crystal	space group	system	functional	remark	result
rhodium silicide	#62	yttrium substitutional on rhodium	r²SCAN	-	net Bader charge of yttrium 1.57 e; Y site moment, m(Y) 0 μ_B; Ω_rel 15.4 Å³; shortest Y-Si interatomic distance 2.68 angstrom; shortest Y-Rh interatomic distance 2.82 angstrom
interstitial H near the interface of SiO2 on the polar faces of Al0.25Ga0.75N	-	2.4 Å into the amorphous SiO2 from interface 2, the N face, (000-1), of Al0.25Ga0.75N against SiO2, bonded to 1 O at charge +1, bonded to 1 Ga at charge -1, Fermi level at the VBM of Al0.25Ga0.75N, against H2 molecules	HSE06	one site in one model; its depth differs with its charge; not checked against measurements	ΔE_f, charge state -1 3.65 eV
a-In–Ga–Zn–O with cation ratio In:Ga:Zn = 5:1:3	-	O atom (bonded to 2 In, 1 Ga and 1 Zn; 3.59 Å from the defect) at interstitial H (charge -1; as a hydroxyl; nearest metals Ga at 2.3 Å, Zn at 2.4 Å, In at 2.7 Å, Zn at 2.8 Å and In at 2.9 Å)	r²SCAN	not checked against measurements; a learned potential made the glass; it may ionize in a larger cell; metals trap two of the electrons, and in HSE06 such forms are almost never as stable as charge +1; includes a lasting rearrangement of the glass; without the cell's charged background, about 0.2 eV higher per unit of positive charge; with the core hole its sign may differ	initial-state ΔBE(O 1s) vs. the O mean in the defect-free film -0.03 eV; O 1s binding energy shift in the initial-state approximation, relative to the same atom without the defect -0.09 eV
gallium zinc oxide (amorphous, 1 Ga per 1 Zn)	-	O atom (neighbours Ga at 1.85 Å (which has 4 O), Ga at 1.89 Å (4 O), Ga at 1.98 Å (3 O); 3.07 Å from the defect) at an O vacancy (charge 0; the missing O was bonded to 1 Ga and 3 Zn; nearest metals Zn at 1.6 Å, Ga at 1.6 Å, Zn at 1.8 Å, Ga at 3.0 Å and Zn at 3.0 Å)	r2SCAN with a full core hole	such values missed their lab check; a learned potential made the glass	O K-edge XANES onset shift (same atom, with defect minus without) -0.40 eV; shift in the center of gravity of the O K-edge absorption relative to the same atom without the defect 0.03 eV